Relaxed structures from a DFT study of interstitial C near the interface of Al2O3 on 4H-SiC(0001)

They can include metastable forms and reference structures, such as a clean host or a free molecule. Learned potentials proposed many of the starting structures, and made any amorphous part.

A periodic cell (Al50C76H4O81Si75, charge -2), relaxed in r2SCAN:
286
Lattice="11.0974 0 0 -0.4268 11.0892 0 0.2194 0.2714 24.2736" pbc="T T T"
C 4.2 4.346 0.049
C 2.039 2.095 0.239
C 10.233 3.023 0.24
C 3.364 7.455 0.246
C 0.351 8.143 0.194
C 5.52 9.595 0.226
C 8.043 0.764 0.254
C 5.053 1.453 0.317
C 7.237 3.692 0.255
C 6.418 6.627 0.258
C 8.582 8.869 0.299
C 2.486 10.388 0.308
C 10.964 0.016 0.414
C 1.219 5.151 0.354
C 9.381 5.929 0.44
Si 4.657 6.104 0.708
Si 6.37 0.236 0.845
Si 8.508 2.477 0.844
Si 5.508 3.213 0.795
Si 2.54 3.862 0.795
Si 1.631 6.944 0.835
Si 6.802 8.356 0.836
Si 0.356 1.78 0.915
Si 7.649 5.399 0.914
Si 3.842 9.144 0.894
Si 0.774 9.822 0.889
Si 3.353 1.006 0.964
Si 10.627 4.683 1.049
Si 9.834 7.649 0.983
Si 8.819 10.636 0.985
C 5.514 3.218 2.737
C 2.534 3.932 2.74
C 4.653 6.159 2.682
C 6.368 0.252 2.772
C 3.385 0.997 2.828
C 0.383 1.741 2.811
C 8.518 2.48 2.776
C 7.657 5.425 2.809
C 1.676 6.91 2.759
C 6.82 8.391 2.757
C 3.808 9.148 2.782
C 0.82 9.866 2.792
C 10.642 4.69 2.888
C 9.802 7.656 2.854
C 8.91 10.607 2.852
Si 1.672 0.506 3.421
Si 9.776 1.257 3.438
Si 6.801 1.988 3.379
Si 3.824 2.734 3.404
Si 0.844 3.455 3.436
Si 5.936 4.941 3.376
Si 2.965 5.67 3.354
Si 8.083 7.156 3.423
Si 5.097 7.884 3.357
Si 2.108 8.633 3.405
Si 10.214 9.384 3.446
Si 7.206 10.112 3.431
Si 4.25 10.861 3.423
Si 8.922 4.192 3.451
Si -0.011 6.428 3.453
C 1.691 0.511 5.318
C 9.798 1.263 5.335
C 6.812 1.994 5.298
C 3.834 2.738 5.31
C 0.853 3.47 5.33
C 8.945 4.211 5.342
C 5.956 4.956 5.292
C 2.978 5.687 5.282
C -0.004 6.433 5.34
C 8.094 7.172 5.324
C 5.108 7.9 5.282
C 2.125 8.642 5.309
C 10.233 9.395 5.333
C 7.232 10.12 5.325
C 4.255 10.863 5.319
Si 6.387 0.27 5.935
Si 3.404 1.012 5.928
Si 0.419 1.747 5.942
Si 8.512 2.49 5.949
Si 5.543 3.235 5.925
Si 2.561 3.971 5.934
Si 10.665 4.705 5.948
Si 7.664 5.449 5.94
Si 4.683 6.183 5.923
Si 1.709 6.918 5.938
Si 9.807 7.669 5.944
Si 6.809 8.398 5.942
Si 3.836 9.136 5.929
Si 0.849 9.875 5.939
Si 8.946 10.624 5.942
C 6.4 0.275 7.824
C 3.42 1.022 7.817
C 0.437 1.754 7.828
C 8.524 2.499 7.841
C 5.563 3.249 7.821
C 2.573 3.979 7.831
C 10.677 4.715 7.836
C 7.685 5.463 7.83
C 4.7 6.197 7.828
C 1.721 6.923 7.833
C 9.821 7.68 7.825
C 6.824 8.41 7.837
C 3.848 9.148 7.83
C 0.867 9.877 7.825
C 8.963 10.633 7.826
Si 5.134 1.524 8.44
Si 10.245 2.985 8.445
Si 10.685 11.11 8.443
Si 8.102 0.766 8.458
Si 2.15 2.256 8.455
Si 7.262 3.757 8.485
Si 4.284 4.471 8.464
Si 1.292 5.203 8.473
Si 9.396 5.963 8.463
Si 6.412 6.686 8.482
Si 3.425 7.428 8.472
Si 0.437 8.151 8.461
Si 8.537 8.909 8.463
Si 5.552 9.644 8.483
Si 2.572 10.388 8.457
C 5.148 1.542 10.307
C 10.251 2.984 10.323
C 9.426 5.992 10.336
C 8.551 8.928 10.344
C 10.707 11.104 10.324
C 8.104 0.77 10.352
C 2.169 2.267 10.366
C 7.285 3.786 10.41
C 4.296 4.473 10.366
C 1.304 5.198 10.382
C 6.432 6.696 10.377
C 3.431 7.439 10.377
C 0.46 8.149 10.357
C 5.558 9.653 10.399
C 2.584 10.406 10.356
Si 0.447 1.751 10.904
Si 8.542 2.498 10.904
Si 8.987 10.647 10.939
Si 6.388 0.303 10.991
Si 3.462 1.044 10.953
Si 5.582 3.248 10.991
Si 2.594 3.987 10.979
Si 10.666 4.724 10.958
Si 4.728 6.206 10.973
Si 1.731 6.913 10.998
Si 9.842 7.715 10.986
Si 6.851 8.422 11.025
Si 3.851 9.167 10.997
Si 0.889 9.87 10.956
Si 7.759 5.538 11.073
H 0.456 1.715 12.381
O 10.569 4.691 12.544
H 4.686 6.179 12.468
O 6.217 0.419 12.626
O 3.601 1.113 12.61
O 8.486 2.432 12.558
O 9.777 7.915 12.64
O 6.92 8.325 12.624
O 0.897 9.68 12.601
O 9.137 10.753 12.569
O 5.575 3.145 12.651
O 2.718 4 12.653
O 7.996 5.744 12.696
O 1.846 6.888 12.662
O 3.732 9.289 12.65
Al 8.153 7.508 13.578
Al 4.306 10.941 13.578
Al 9.644 1.104 13.748
Al 6.926 2.315 13.687
Al 3.765 2.746 13.704
Al 9.383 4.156 13.717
Al 2.114 8.579 13.693
Al 10.265 9.501 13.732
Al 2.604 5.483 13.922
O 10.365 2.692 14.193
O 10.596 11.222 14.412
O 8.035 1.024 14.551
O 5.029 1.756 14.634
O 7.766 3.757 14.56
O 8.783 8.959 14.642
O 2.825 10.278 14.65
O 2.18 1.863 14.685
O 2.985 7.17 14.713
O 3.891 4.357 14.751
O 0.594 8.932 14.85
O 1.267 4.681 14.915
Al 1.196 11.167 14.932
Al 0.801 2.922 15.009
O 9.745 5.311 15.118
O 5.344 10.333 15.072
O 7.633 6.898 15.229
Al 7.828 5.186 15.658
Al 6.789 11.181 15.746
Al 0.174 5.633 15.948
Al 4.019 9.634 16.075
Al 8.219 8.403 16.256
Al 4.926 1.53 16.378
Al 4.477 4.479 16.412
O 6.262 4.506 16.542
Al 2.923 7.25 16.483
O 0.199 2.477 16.625
O 1.076 6.999 16.567
Al 0.491 8.724 16.708
O 0.8 10.925 16.715
O 6.634 1.535 16.751
O 4.627 8.01 16.857
O 2.448 9.004 16.883
O 7.437 10.032 16.912
O 3.798 11.153 17.035
O 9.784 8.523 17.127
O 4.212 2.896 17.235
O 3.281 5.613 17.241
O 8.645 4.784 17.322
Al 7.292 3.152 17.446
O 0.319 4.887 17.603
Al 10.269 3.539 17.718
O 7.313 7.391 17.732
Al 0.59 1.236 17.834
Al 2.23 10.686 17.795
O 8.888 2.413 17.888
Al 5.658 7.752 18.298
O 2.264 1.301 18.414
Al 1.899 5.276 18.413
Al 8.421 6.188 18.429
O 0.602 8.892 18.613
Al 7.134 10.295 18.678
Al 3.597 2.384 18.836
O 5.566 9.504 18.946
O 10.2 11.291 18.906
O 6.589 3.408 19.023
Al 9.942 8.714 18.986
O 10.991 2.64 19.149
O 2.485 3.76 19.214
Al 9.309 1.457 19.347
O 9.752 6.94 19.302
O 7.556 0.815 19.43
O 2.667 10.154 19.376
O 8.241 9.271 19.523
O 4.831 1.248 19.611
O 5.38 6.427 19.581
O 1.733 6.534 19.67
Al 1.889 8.448 19.775
Al 4.323 10.489 19.805
O 7.99 5.374 19.894
Al 6.29 4.874 20.124
Al 6.318 2.129 20.252
Al 1.313 2.948 20.337
O 3.558 8.32 20.463
O 10.186 9.371 20.843
Al 10.687 11.167 20.76
O 5.192 3.6 20.907
Al 9.376 6.18 20.937
O 1.325 1.307 21.05
O 9.662 1.115 21.059
O 0.554 4.316 21.123
Al 4.465 7.034 21.076
Al 1.451 5.909 21.426
Al 8.47 9.141 21.366
O 1.438 8.914 21.471
O 3.363 5.735 21.617
O 4.511 10.397 21.563
O 10.948 6.844 21.722
O 8.281 7.385 21.656
O 7.408 2.311 21.786
O 2.878 2.962 21.788
O 5.781 7.988 21.896
O 6.531 5.271 21.972
O 7.334 10.399 21.97
O 9.218 4.678 22.08
Al 3.016 9.409 22.066
Al 4.075 4.19 22.209
Al -0.047 8.57 22.445
Al 8.613 0.892 22.511
Al 5.801 9.697 22.53
O 0.034 10.791 22.523
Al 2.317 1.531 22.607
Al 7.627 3.944 22.563
Al 6.914 6.859 22.609
Al 10.803 4.2 22.721
O 3.506 8.078 23.104
O 2.6 10.947 23.091
O 1.154 5.227 23.203
O 9.252 9.096 23.155
C 10.739 0.3 23.329
H 5.243 1.681 23.49
H 9.661 6.261 23.627

A periodic cell (Al50C76H4O81Si75, charge -3, net moment 1 μB), relaxed in r2SCAN:
286
Lattice="11.0974 0 0 -0.4268 11.0892 0 0.2194 0.2714 24.2736" pbc="T T T"
C 4.262 4.332 0.047
C 8.163 0.695 0.135
C 2.093 2.055 0.188
C 10.302 2.971 0.23
C 6.474 6.598 0.23
C 0.431 8.082 0.24
C 5.119 1.386 0.284
C 7.281 3.635 0.264
C 3.444 7.416 0.283
C 8.663 8.83 0.287
C 5.574 9.525 0.263
C 1.274 5.112 0.358
C 2.576 10.207 0.361
C 9.44 5.874 0.45
C -0.372 10.96 0.517
Si 4.72 6.07 0.717
Si 6.443 0.165 0.815
Si 3.386 0.864 0.839
Si 8.576 2.426 0.803
Si 5.544 3.156 0.782
Si 2.596 3.811 0.765
Si 6.861 8.313 0.831
Si 0.449 1.733 0.905
Si 7.697 5.355 0.898
Si 1.716 6.881 0.855
Si 9.904 7.591 0.986
Si 3.899 9.08 0.993
Si 0.944 9.695 1.017
Si 8.916 10.566 0.954
Si 10.695 4.631 1.064
C 6.436 0.202 2.748
C 8.57 2.419 2.749
C 5.559 3.16 2.726
C 2.584 3.88 2.725
C 4.715 6.108 2.695
C 3.435 0.932 2.771
C 0.443 1.681 2.804
C 7.703 5.373 2.8
C 1.74 6.856 2.782
C 6.888 8.335 2.759
C 8.975 10.564 2.826
C 10.693 4.636 2.896
C 9.856 7.605 2.857
C 3.892 9.075 2.863
C 0.892 9.783 2.881
Si 1.742 0.446 3.424
Si 9.832 1.208 3.427
Si 6.85 1.934 3.363
Si 3.865 2.661 3.374
Si 0.9 3.399 3.431
Si 8.967 4.135 3.436
Si 5.982 4.881 3.373
Si 3.024 5.61 3.359
Si 8.137 7.1 3.426
Si 5.167 7.823 3.39
Si 7.265 10.061 3.419
Si 4.302 10.812 3.415
Si 0.046 6.376 3.46
Si 2.186 8.565 3.464
Si 10.27 9.329 3.463
C 1.736 0.46 5.323
C 9.838 1.209 5.325
C 6.851 1.939 5.288
C 3.871 2.678 5.294
C 0.893 3.416 5.325
C 8.981 4.153 5.331
C 5.995 4.897 5.291
C 3.022 5.631 5.288
C 0.037 6.383 5.345
C 8.136 7.116 5.326
C 5.16 7.84 5.309
C 10.265 9.344 5.347
C 7.274 10.068 5.32
C 4.298 10.816 5.319
C 2.172 8.581 5.351
Si 6.425 0.218 5.938
Si 3.445 0.959 5.935
Si 0.457 1.693 5.938
Si 8.547 2.433 5.943
Si 5.576 3.176 5.92
Si 2.602 3.913 5.929
Si 10.7 4.651 5.941
Si 7.7 5.392 5.937
Si 4.724 6.124 5.936
Si 3.883 9.085 5.946
Si 8.979 10.574 5.949
Si 1.751 6.859 5.954
Si 9.843 7.615 5.952
Si 6.853 8.344 5.954
Si 0.888 9.824 5.951
C 6.421 0.221 7.83
C 3.443 0.969 7.825
C 0.457 1.702 7.821
C 8.545 2.442 7.837
C 5.584 3.191 7.819
C 2.6 3.925 7.822
C 10.698 4.662 7.826
C 7.711 5.41 7.825
C 4.726 6.141 7.839
C 1.747 6.87 7.841
C 9.845 7.63 7.829
C 6.851 8.36 7.849
C 3.874 9.1 7.845
C 0.889 9.829 7.836
C 8.981 10.586 7.834
Si 2.167 2.205 8.449
Si 10.264 2.933 8.438
Si 10.702 11.062 8.45
Si 8.112 0.714 8.475
Si 5.154 1.468 8.456
Si 7.282 3.703 8.476
Si 4.306 4.415 8.472
Si 1.314 5.148 8.464
Si 9.419 5.911 8.46
Si 6.437 6.631 8.488
Si 3.45 7.378 8.486
Si 0.459 8.099 8.469
Si 8.56 8.861 8.474
Si 5.571 9.592 8.504
Si 2.592 10.337 8.479
C 5.149 1.488 10.325
C 2.163 2.226 10.345
C 10.256 2.938 10.314
C 9.439 5.943 10.331
C 10.705 11.063 10.329
C 8.088 0.721 10.375
C 7.295 3.736 10.389
C 4.307 4.416 10.377
C 1.313 5.147 10.356
C 6.449 6.639 10.384
C 3.443 7.388 10.385
C 0.468 8.098 10.359
C 8.56 8.885 10.352
C 5.557 9.594 10.416
C 2.584 10.36 10.382
Si 0.45 1.71 10.901
Si 8.546 2.454 10.889
Si 10.684 4.679 10.948
Si 3.448 1.016 10.964
Si 5.6 3.192 11.003
Si 2.591 3.94 10.972
Si 4.738 6.153 10.983
Si 1.739 6.856 10.995
Si 9.848 7.667 10.993
Si 6.858 8.369 11.027
Si 3.846 9.116 11.045
Si 0.878 9.821 10.969
Si 8.983 10.611 10.954
Si 6.357 0.235 11.051
Si 7.778 5.476 11.064
H 0.444 1.697 12.383
O 8.495 2.429 12.544
O 10.601 4.655 12.535
H 4.706 6.128 12.476
O 3.508 1.162 12.6
O 2.658 3.97 12.64
O 1.827 6.799 12.637
O 9.759 7.865 12.643
O 6.924 8.258 12.622
O 0.816 9.629 12.606
O 9.117 10.746 12.582
O 6.113 0.304 12.671
O 5.654 3.114 12.655
O 8.046 5.639 12.697
O 3.698 9.223 12.688
Al 8.161 7.515 13.612
Al 9.613 1.124 13.749
Al 6.995 2.408 13.674
Al 3.58 2.717 13.745
Al 9.328 4.272 13.686
Al 10.275 9.465 13.745
Al 4.21 10.953 13.737
Al 2.116 8.656 13.765
Al 2.527 5.518 13.899
O 10.274 2.744 14.234
O 10.562 11.225 14.421
O 7.976 1.071 14.53
O 2.619 10.369 14.511
O 4.779 1.679 14.648
O 7.737 3.811 14.582
O 8.79 8.944 14.644
O 2.046 1.968 14.713
O 3.79 4.359 14.735
O 2.881 7.17 14.705
Al 1.594 0.194 14.882
O 1.178 4.765 14.919
O 0.528 8.771 14.864
Al 0.683 3.034 15.059
O 9.675 5.436 15.071
O 7.541 6.951 15.227
O 5.279 10.349 15.286
Al 7.711 5.256 15.665
Al 7.168 0.191 15.778
Al 0.094 5.778 15.901
Al 8.187 8.47 16.28
Al 4.745 1.559 16.39
Al 4.35 4.533 16.403
O 6.14 4.53 16.498
Al 2.989 7.308 16.458
O 0.754 10.828 16.646
O 6.455 1.608 16.69
O 0.102 2.539 16.689
O 1.113 7.014 16.736
O 4.71 7.776 16.74
Al 0.491 8.757 16.709
Al 4.448 9.61 16.761
O 7.592 10.198 16.875
O 2.607 9.035 16.972
O 9.786 8.545 17.129
O 3.694 11.244 17.142
O 4.058 2.961 17.248
O 3.189 5.643 17.224
O 8.52 4.881 17.301
Al 7.114 3.173 17.357
O 0.078 4.982 17.508
Al 0.467 1.1 17.604
O 8.696 2.377 17.578
Al 9.977 3.651 17.595
O 7.312 7.481 17.758
Al 2.187 10.657 17.841
O 2.053 1.305 18.334
Al 1.657 5.548 18.256
Al 5.527 7.701 18.315
O 5.519 9.535 18.324
Al 8.408 6.284 18.451
O 0.604 9.019 18.609
Al 7.042 10.345 18.621
Al 3.216 2.551 18.766
O 10.467 0.503 18.855
O 6.611 3.453 19.013
O 2.067 3.896 19.03
Al 9.944 8.796 18.961
Al 9.023 1.67 19.24
O 10.255 3.102 19.271
O 7.311 0.896 19.371
O 9.723 7.071 19.351
O 5.524 6.341 19.535
O 3.719 8.017 19.543
O 8.273 9.448 19.544
O 2.538 10.251 19.499
O 1.55 6.629 19.68
O 4.427 1.568 19.781
Al 1.999 8.505 19.75
O 8.075 5.406 19.916
Al 0.723 3.311 20.037
Al 6.374 4.909 20.128
Al 6.069 2.263 20.207
Al 3.371 11.235 20.61
Al 10.915 0.418 20.683
O 0.992 1.795 20.822
Al 4.42 7.099 20.796
O 5.142 3.784 20.861
O 10.287 9.664 20.938
O 9.321 1.165 21.003
Al 9.382 6.242 20.968
O 0.396 4.588 21.123
Al 1.43 6.064 21.43
Al 8.508 9.262 21.376
O 3.337 5.955 21.607
O 1.681 8.797 21.598
O 8.286 7.502 21.687
O 4.346 10.281 21.7
O 7.132 2.351 21.797
O 2.807 3.322 21.817
O 10.894 6.972 21.775
O 5.708 7.916 21.756
O 2.719 0.359 21.997
O 6.583 5.279 21.98
O 7.162 10.325 21.962
Al 4.083 4.396 22.189
O 9.174 4.717 22.15
Al 8.149 0.924 22.323
Al 2.084 1.924 22.4
Al 0.048 8.618 22.448
O 11.1 0.67 22.543
Al 7.601 3.963 22.589
Al 6.887 6.886 22.552
Al 5.63 9.519 22.561
Al 10.782 4.289 22.749
Al 2.802 9.795 22.721
O 1.138 5.303 23.215
O 3.664 8.236 23.201
O 9.353 9.246 23.157
C -0.149 10.968 23.437
H 5.309 1.649 23.458
H 9.713 6.246 23.641

A periodic cell (Al50C76H4O81Si75, charge -4), relaxed in r2SCAN:
286
Lattice="11.0974 0 0 -0.4268 11.0892 0 0.2194 0.2714 24.2736" pbc="T T T"
C 4.237 4.328 0.024
C 8.111 0.701 0.156
C 2.101 2.073 0.212
C 10.281 2.972 0.21
C 6.456 6.596 0.234
C 0.41 8.083 0.208
C 5.104 1.39 0.287
C 7.269 3.639 0.261
C 1.254 5.105 0.327
C 3.427 7.426 0.275
C 8.643 8.841 0.281
C 5.552 9.523 0.283
C 2.574 10.226 0.333
C 9.418 5.882 0.433
C 10.659 11.004 0.406
Si 4.699 6.076 0.702
Si 6.417 0.164 0.823
Si 8.558 2.425 0.798
Si 5.531 3.16 0.766
Si 2.586 3.828 0.775
Si 1.688 6.891 0.82
Si 6.851 8.318 0.833
Si 3.385 0.863 0.851
Si 0.416 1.732 0.874
Si 7.684 5.359 0.892
Si 0.906 9.739 0.933
Si 8.896 10.593 0.932
Si 10.669 4.632 1.025
Si 9.889 7.603 0.961
Si 3.873 9.09 0.985
C 8.557 2.423 2.744
C 5.545 3.166 2.716
C 2.572 3.888 2.724
C 4.698 6.11 2.686
C 6.415 0.204 2.754
C 3.423 0.936 2.773
C 0.428 1.684 2.779
C 7.69 5.377 2.795
C 1.723 6.857 2.758
C 9.84 7.608 2.841
C 6.871 8.337 2.76
C 0.863 9.799 2.827
C 8.956 10.57 2.814
C 10.679 4.64 2.869
C 3.869 9.081 2.858
Si 3.007 5.62 3.349
Si 1.722 0.449 3.402
Si 9.818 1.209 3.413
Si 6.836 1.938 3.355
Si 3.854 2.666 3.368
Si 0.883 3.403 3.41
Si 8.957 4.14 3.422
Si 5.969 4.886 3.363
Si 0.03 6.38 3.437
Si 8.125 7.105 3.416
Si 5.148 7.828 3.38
Si 2.156 8.576 3.43
Si 10.253 9.336 3.436
Si 7.253 10.065 3.412
Si 4.285 10.813 3.415
C 1.724 0.464 5.307
C 9.829 1.214 5.314
C 6.84 1.945 5.282
C 3.861 2.683 5.287
C 0.882 3.42 5.308
C 8.971 4.158 5.319
C 5.984 4.902 5.284
C 3.01 5.638 5.279
C 0.025 6.386 5.328
C 8.125 7.121 5.318
C 5.147 7.844 5.302
C 2.153 8.589 5.327
C 10.255 9.349 5.328
C 7.263 10.073 5.314
C 4.286 10.82 5.317
Si 6.415 0.222 5.931
Si 3.433 0.963 5.925
Si 0.447 1.697 5.925
Si 8.539 2.438 5.932
Si 5.567 3.181 5.912
Si 2.591 3.918 5.916
Si 10.69 4.655 5.926
Si 7.691 5.397 5.926
Si 4.713 6.129 5.927
Si 1.737 6.867 5.938
Si 9.834 7.621 5.937
Si 6.842 8.349 5.945
Si 3.866 9.088 5.933
Si 0.875 9.829 5.937
Si 8.971 10.578 5.937
C 6.414 0.224 7.823
C 3.436 0.974 7.816
C 0.451 1.707 7.81
C 8.539 2.446 7.826
C 5.578 3.196 7.811
C 2.594 3.929 7.809
C 10.691 4.666 7.812
C 7.705 5.415 7.814
C 4.719 6.145 7.832
C 1.74 6.875 7.827
C 9.839 7.636 7.817
C 6.844 8.365 7.841
C 3.864 9.103 7.835
C 0.882 9.833 7.825
C 8.976 10.59 7.824
Si 5.149 1.473 8.448
Si 2.161 2.21 8.441
Si 10.259 2.938 8.429
Si 1.309 5.151 8.449
Si 9.414 5.918 8.449
Si 10.697 11.066 8.441
Si 8.107 0.717 8.467
Si 7.279 3.708 8.467
Si 4.3 4.419 8.464
Si 6.432 6.636 8.481
Si 3.442 7.383 8.48
Si 0.453 8.103 8.461
Si 8.555 8.866 8.466
Si 5.562 9.595 8.497
Si 2.585 10.342 8.472
C 5.15 1.495 10.317
C 2.162 2.23 10.336
C 10.254 2.943 10.305
C 1.31 5.145 10.334
C 9.438 5.951 10.319
C 8.558 8.891 10.347
C 10.704 11.066 10.321
C 8.086 0.724 10.367
C 7.299 3.742 10.375
C 4.306 4.421 10.37
C 6.448 6.643 10.377
C 3.438 7.394 10.38
C 0.466 8.101 10.351
C 5.551 9.596 10.41
C 2.581 10.368 10.376
Si 0.449 1.716 10.894
Si 8.544 2.458 10.885
Si 10.684 4.686 10.936
Si 6.355 0.238 11.045
Si 3.45 1.026 10.96
Si 5.606 3.2 10.995
Si 2.588 3.944 10.968
Si 4.736 6.159 10.977
Si 1.735 6.849 10.988
Si 9.848 7.675 10.993
Si 6.856 8.374 11.022
Si 3.839 9.123 11.048
Si 0.878 9.823 10.965
Si 8.983 10.618 10.952
Si 7.781 5.482 11.058
H 0.446 1.704 12.374
O 8.497 2.426 12.536
O 10.608 4.677 12.521
H 4.711 6.136 12.468
O 3.527 1.187 12.593
O 5.687 3.135 12.639
O 2.653 3.971 12.633
O 1.815 6.751 12.616
O 9.761 7.881 12.641
O 6.926 8.267 12.617
O 0.818 9.631 12.599
O 9.124 10.764 12.578
O 6.112 0.296 12.662
O 8.056 5.648 12.686
O 3.684 9.245 12.689
Al 8.172 7.546 13.616
Al 9.621 1.157 13.744
Al 7.009 2.447 13.686
Al 9.354 4.313 13.697
Al 4.208 11.009 13.735
Al 3.564 2.74 13.76
Al 2.118 8.744 13.8
Al 10.279 9.521 13.76
Al 2.508 5.541 13.898
O 10.283 2.775 14.218
O 11 0.183 14.414
O 7.986 1.092 14.531
O 2.622 10.434 14.515
O 4.82 1.727 14.634
O 7.766 3.84 14.583
O 8.791 8.977 14.644
O 2.067 1.996 14.705
O 3.804 4.397 14.715
O 2.852 7.214 14.686
O 1.185 4.763 14.938
O 0.538 8.896 14.894
Al 1.584 0.231 14.977
Al 0.688 3.031 15.065
O 9.702 5.462 15.085
O 7.568 6.964 15.22
O 5.258 10.424 15.311
Al 7.751 5.276 15.688
Al 7.189 0.209 15.787
Al 0.11 5.754 15.955
Al 8.191 8.494 16.294
Al 4.813 1.553 16.377
Al 4.384 4.547 16.383
Al 2.956 7.324 16.447
O 6.175 4.549 16.508
O 6.529 1.651 16.71
O 0.129 2.515 16.671
O 1.082 7.048 16.684
O 4.685 7.796 16.71
Al 0.465 8.773 16.737
O 0.777 10.974 16.725
Al 4.405 9.64 16.766
O 7.564 10.196 16.882
O 2.594 9.064 16.953
O 9.777 8.612 17.147
O 4.073 0.209 17.153
O 4.081 2.956 17.191
O 3.189 5.642 17.199
O 8.565 4.878 17.318
Al 7.207 3.229 17.411
O 0.149 4.96 17.58
Al 10.129 3.582 17.721
O 7.284 7.486 17.734
Al 0.426 1.197 17.842
O 8.764 2.437 17.827
Al 2.141 10.662 17.895
Al 1.746 5.442 18.322
Al 5.476 7.698 18.306
O 5.468 9.556 18.308
Al 8.434 6.346 18.451
O 2.046 1.307 18.603
O 0.65 9.059 18.601
Al 7.001 10.322 18.63
Al 3.346 2.504 18.734
O 9.927 11.264 18.733
O 6.595 3.471 19.021
Al 9.931 9.03 18.996
O 2.247 3.858 19.088
O 10.765 2.664 19.18
Al 9.159 1.421 19.302
O 7.354 0.861 19.415
O 9.703 7.193 19.355
O 3.767 7.93 19.444
O 5.563 6.31 19.529
O 2.641 10.195 19.494
O 1.578 6.605 19.647
O 8.143 9.4 19.59
O 4.576 1.526 19.695
Al 2.046 8.465 19.699
O 8.134 5.39 19.887
Al 6.411 4.893 20.138
Al 6.166 2.232 20.198
Al 1.072 3.137 20.268
Al 3.553 11.188 20.527
Al 4.436 7.066 20.765
O 5.154 3.74 20.887
Al 9.41 6.259 20.934
O 10.202 9.573 20.918
O 0.399 4.552 21.027
O 9.357 1.059 21.094
Al 10.915 0.278 21.352
O 0.81 1.764 21.393
Al 1.413 6.064 21.391
Al 8.441 9.191 21.389
O 1.764 8.671 21.52
O 3.334 5.939 21.577
O 4.383 10.109 21.6
O 2.704 3.32 21.656
O 8.286 7.438 21.715
O 7.177 2.314 21.801
O 10.912 6.941 21.764
O 5.71 7.83 21.771
O 3.074 0.53 21.952
O 6.631 5.227 21.968
O 7.121 10.269 22.018
Al 4.035 4.368 22.124
O 9.207 4.669 22.124
Al 8.128 0.853 22.379
Al 0.1 8.605 22.393
Al 2.239 1.92 22.519
Al 7.645 3.924 22.585
Al 6.895 6.824 22.565
Al 5.588 9.423 22.599
O 0.588 10.497 22.637
Al 10.812 4.201 22.673
Al 2.785 9.835 22.655
O 1.156 5.231 23.171
O 3.691 8.273 23.205
O 9.314 9.223 23.156
C 10.719 11.177 23.29
H 5.294 1.633 23.461
H 9.694 6.231 23.621
